Simulation summary

| Crystal | Space group | Theory | Site moments (U) [μB] |
|---|---|---|---|
| Ac2 K2 S6 U1 | C2/m | r2SCAN+rVV10 | 1.90 |